First-principles data

Crystal  Space group  Case  Functional  Remark  Result
zirconium disilicide  Cmcm, orthorhombic  iron replacing silicon (Fe_Si), energetically preferred site among the inequivalent ones  r²SCAN  -  Bader charge of Fe -0.13 e; magnetic moment of Fe 2.76 μB; relaxation volume 0.6 Å³; shortest Fe-Si distance 2.51 Å; shortest Fe-Zr distance 2.71 Å
extra Fe atom in organosilicate low-k glass (SiCOH) with one methyl group bonded to each Si  -  q = +1, mean over supercells  r²SCAN  the glass is a bond-switching model  Bader charge of Fe (at the start of migration) 0.86 e; net spin moment (at the start of migration) 3 μB; distance from Fe to its nearest atom (at the start of migration) 1.99 Å; strain energy of the glass (at the start of migration) 0.64 eV
ditungsten nitride  I4₁/amd, tetragonal  iron replacing tungsten (Fe_W)  r²SCAN  -  Bader charge of Fe 0.43 e; magnetic moment of Fe 2.78 μB; relaxation volume 0.7 Å³; shortest Fe-N distance 2.14 Å; shortest Fe-W distance 2.60 Å
TaC  Fm-3m  Fe migration by the vacancy mechanism, on C's site, paired with a vacancy of C  r²SCAN  -  Bader charge of Fe (at the transition state) -1.05 e; magnetic moment of Fe (at the transition state) 0 μB; relaxation volume (at the transition state) 11.2 Å³; shortest Fe-C distance (at the transition state) 1.93 Å; shortest Fe-Ta distance (at the transition state) 2.30 Å
Ta2N  P-31m  Fe migration by the interstitial mechanism  r²SCAN  -  Bader charge of Fe (at the transition state) -0.87 e; magnetic moment of Fe (at the transition state) 1.00 μB; relaxation volume (at the transition state) 12.9 Å³; shortest Fe-Ta distance (at the transition state) 2.06 Å
tungsten disilicide  I4/mmm, tetragonal  interstitial iron (Feᵢ)  r²SCAN  -  Bader charge of Fe -2.12 e; magnetic moment of Fe 0.98 μB; relaxation volume 17.7 Å³; shortest Fe-Si distance 2.05 Å; shortest Fe-W distance 2.59 Å
HfB2  P6/mmm  Fe on B's site  r²SCAN  -  Bader charge of Fe -0.74 e; magnetic moment of Fe 1.45 μB; relaxation volume 10.8 Å³; shortest Fe-B distance 1.92 Å